formula; system; functional; remark; result
reaction Ru(C2H5)Cp(CO)2* → Ru(C2H5)(CO)2* + (Cp)* on Ru(10-15); -; r²SCAN+rVV10//rev-vdW-DF2; "the same calculation in rev-vdW-DF2 missed its lab check; an earlier saddle may be higher; only an estimate, as no saddle converged"; "activation barrier from the adsorbed reactant 0.71 eV; energy of the transition state relative to the gas-phase reactant -3.31 eV"
the reaction MoF* → Mo* + F* on Mo(110) precovered with 10.7 F per nm²; 1.12 nm² cell; RPBE//rev-vdW-DF2; "the layer rearranges into a higher form than its reference, and a lower one may exist; the layer has a lower arrangement that the search missed; the saddle has no imaginary mode on a rigid slab"; "activation barrier from the adsorbed reactant 0.71 eV; reverse activation barrier from the separately adsorbed products 0.44 eV"